Task: estimate the DFT (r2SCAN) result for Sc2MnSi3 (P63/mmc).
Answer: imaginary part of the interband dielectric function at 0.5 eV 74, imaginary part of the interband dielectric function at 0.75 eV 49, imaginary part of the interband dielectric function at 1 eV 34, imaginary part of the interband dielectric function at 1.25 eV 24, imaginary part of the interband dielectric function at 1.5 eV 17 and imaginary part of the interband dielectric function at 2 eV 17

Q: What does DFT (r2SCAN) give for Zr₅Zn₂ (C2/c)?
A: The imaginary part of the interband dielectric function at 3 eV is 17 and the imaginary part of the interband dielectric function at 5 eV is 6.6.

Q: What does DFT (r2SCAN) give for ScAl7 (Fm-3m)?
A: The imaginary part of the interband dielectric function at 0.5 eV is 136, the imaginary part of the interband dielectric function at 0.75 eV is 59, the imaginary part of the interband dielectric function at 1 eV is 42, the imaginary part of the interband dielectric function at 1.25 eV is 46, the imaginary part of the interband dielectric function at 1.5 eV is 42 and the imaginary part of the interband dielectric function at 2 eV is 31.

Task: estimate the DFT (r2SCAN) result for Ba2Pt4CuSb3 (P-4m2).
Answer: imaginary part of the interband dielectric function at 0.5 eV 36, imaginary part of the interband dielectric function at 0.75 eV 23, imaginary part of the interband dielectric function at 1 eV 16, imaginary part of the interband dielectric function at 1.25 eV 14, imaginary part of the interband dielectric function at 1.5 eV 16 and imaginary part of the interband dielectric function at 2 eV 13

Q: What does DFT (r2SCAN) give for Fe₃Ni (Fm3̄m)?
A: The imaginary part of the interband dielectric function at 0.5 eV is 7.9, the imaginary part of the interband dielectric function at 0.75 eV is 23, the imaginary part of the interband dielectric function at 1 eV is 32, the imaginary part of the interband dielectric function at 1.25 eV is 35, the imaginary part of the interband dielectric function at 1.5 eV is 28 and the imaginary part of the interband dielectric function at 2 eV is 21.

Task: estimate the DFT (r2SCAN) result for Sc₂RhAl (P4/mmm).
Answer: imaginary part of the interband dielectric function at 0.5 eV 16, imaginary part of the interband dielectric function at 0.75 eV 13, imaginary part of the interband dielectric function at 1 eV 18, imaginary part of the interband dielectric function at 1.25 eV 23, imaginary part of the interband dielectric function at 1.5 eV 25 and imaginary part of the interband dielectric function at 2 eV 20

Q: What does DFT (r2SCAN) give for SrPdPt2Ga2 (P-3m1)?
A: The imaginary part of the interband dielectric function at 3 eV is 9.0 and the imaginary part of the interband dielectric function at 5 eV is 5.2.

Task: estimate the DFT (r2SCAN) result for Sc₃Ru₂PdSn₃ (P6̄2m).
Answer: imaginary part of the interband dielectric function at 3 eV 17 and imaginary part of the interband dielectric function at 5 eV 9.2

Task: estimate the DFT (r2SCAN) result for BaAu₄Si (Cmcm).
Answer: imaginary part of the interband dielectric function at 3 eV 7.7 and imaginary part of the interband dielectric function at 5 eV 5.0

Task: estimate the DFT (r2SCAN) result for Sr₂Pt₂Si (C2/c).
Answer: imaginary part of the interband dielectric function at 0.5 eV 37, imaginary part of the interband dielectric function at 0.75 eV 29, imaginary part of the interband dielectric function at 1 eV 23, imaginary part of the interband dielectric function at 1.25 eV 18, imaginary part of the interband dielectric function at 1.5 eV 13 and imaginary part of the interband dielectric function at 2 eV 15

Q: What does r2SCAN+rVV10 give for TaS₂ (R3̄m)?
A: The imaginary part of the interband dielectric function at 3 eV is 3.0 and the imaginary part of the interband dielectric function at 5 eV is 5.3.

Q: What does DFT (r2SCAN) give for WCo2Pt (I-4m2)?
A: The imaginary part of the interband dielectric function at 3 eV is 32 and the imaginary part of the interband dielectric function at 5 eV is 8.8.

Task: estimate the DFT (r2SCAN) result for Li6Au5Cd (Immm).
Answer: imaginary part of the interband dielectric function at 3 eV 4.1 and imaginary part of the interband dielectric function at 5 eV 2.8

Q: What does DFT (r2SCAN) give for LaMgNi₂Zn₂ (P3̄m1)?
A: The imaginary part of the interband dielectric function at 0.5 eV is 68, the imaginary part of the interband dielectric function at 0.75 eV is 56, the imaginary part of the interband dielectric function at 1 eV is 43, the imaginary part of the interband dielectric function at 1.25 eV is 34, the imaginary part of the interband dielectric function at 1.5 eV is 28 and the imaginary part of the interband dielectric function at 2 eV is 17.

Q: What does DFT (r2SCAN) give for Hf₄Ru₂In₅ (P2/m)?
A: The imaginary part of the interband dielectric function at 0.5 eV is 68, the imaginary part of the interband dielectric function at 0.75 eV is 43, the imaginary part of the interband dielectric function at 1 eV is 35, the imaginary part of the interband dielectric function at 1.25 eV is 34, the imaginary part of the interband dielectric function at 1.5 eV is 28 and the imaginary part of the interband dielectric function at 2 eV is 23.

Q: What does DFT (r2SCAN) give for K₃LuB₂₄ (Amm2)?
A: The imaginary part of the interband dielectric function at 0.5 eV is 27, the imaginary part of the interband dielectric function at 0.75 eV is 17, the imaginary part of the interband dielectric function at 1 eV is 6.5, the imaginary part of the interband dielectric function at 1.25 eV is 2.8, the imaginary part of the interband dielectric function at 1.5 eV is 1.4 and the imaginary part of the interband dielectric function at 2 eV is 1.4.

Q: What does DFT (r2SCAN) give for HfZrMoAu (P4mm)?
A: The imaginary part of the interband dielectric function at 0.5 eV is 64, the imaginary part of the interband dielectric function at 0.75 eV is 44, the imaginary part of the interband dielectric function at 1 eV is 26, the imaginary part of the interband dielectric function at 1.25 eV is 25, the imaginary part of the interband dielectric function at 1.5 eV is 20 and the imaginary part of the interband dielectric function at 2 eV is 19.

Q: What does DFT (r2SCAN) give for FeZn₂ (Cmcm)?
A: The imaginary part of the interband dielectric function at 0.5 eV is 43, the imaginary part of the interband dielectric function at 0.75 eV is 42, the imaginary part of the interband dielectric function at 1 eV is 32, the imaginary part of the interband dielectric function at 1.25 eV is 23, the imaginary part of the interband dielectric function at 1.5 eV is 19 and the imaginary part of the interband dielectric function at 2 eV is 19.

Task: estimate the DFT (r2SCAN) result for TaCoRh (P63/mmc).
Answer: imaginary part of the interband dielectric function at 3 eV 24 and imaginary part of the interband dielectric function at 5 eV 12

Q: What does DFT (r2SCAN) give for ScPt₂Zn (I4/mmm)?
A: The imaginary part of the interband dielectric function at 3 eV is 14 and the imaginary part of the interband dielectric function at 5 eV is 8.7.

Task: estimate the DFT (r2SCAN) result for Nb2AuSn (I4/mmm).
Answer: imaginary part of the interband dielectric function at 3 eV 16 and imaginary part of the interband dielectric function at 5 eV 14

Q: What does DFT (r2SCAN) give for MgAg4Au4 (I4/mmm)?
A: The imaginary part of the interband dielectric function at 0.5 eV is 71, the imaginary part of the interband dielectric function at 0.75 eV is 50, the imaginary part of the interband dielectric function at 1 eV is 23, the imaginary part of the interband dielectric function at 1.25 eV is 11, the imaginary part of the interband dielectric function at 1.5 eV is 6.6 and the imaginary part of the interband dielectric function at 2 eV is 3.4.

Q: What does DFT (r2SCAN) give for SrLaPt2Zn2 (P-3m1)?
A: The imaginary part of the interband dielectric function at 0.5 eV is 46, the imaginary part of the interband dielectric function at 0.75 eV is 25, the imaginary part of the interband dielectric function at 1 eV is 28, the imaginary part of the interband dielectric function at 1.25 eV is 24, the imaginary part of the interband dielectric function at 1.5 eV is 24 and the imaginary part of the interband dielectric function at 2 eV is 12.

Q: What does DFT (r2SCAN) give for Mg₂IrZn₂ (C2/c)?
A: The imaginary part of the interband dielectric function at 3 eV is 14 and the imaginary part of the interband dielectric function at 5 eV is 6.5.